Compound	Space group	Functional	Result
C4H20MnN2O10S2	P-1	r2SCAN+U+rVV10	conduction-band effective mass at 15° from the a axis 0.98 m_e; electron effective mass me* at 14° from c 2.2 m_e; effective mass of electrons (11° from the normal to the a–c plane) 5.0 m_e
GdMnRbTe3	Cmcm	r2SCAN+rVV10	conduction-band effective mass along c 2.8 m_e; electron effective mass along a 2.9 m_e; electron effective mass along the b axis 18 m_e